Crystal & Space group & System & Theory & Result \\
\hline
TiRu$_{2}$ & No. 141 & (001) face, 17.6 Å film & GGA-PBE & calculated band gap 0.0 eV \\
Ga3AlN2P2 & Cmm2 & - & LDA & bulk modulus 127 GPa \\